Calculated properties

We ran RPBE on the (110) surface of ScAg2In (Fm-3m) (remark: on (110), O next to Sc, H to Ag and Sc) and found that its ΔE‡(H2O* dissociation, RPBE) is 0.62 eV, its RPBE energy of the H2O dissociation transition state relative to the gas-phase molecule and clean surface is -0.04 eV and its DFT-RPBE energy of side-by-side H2O dissociation products is -1.40 eV.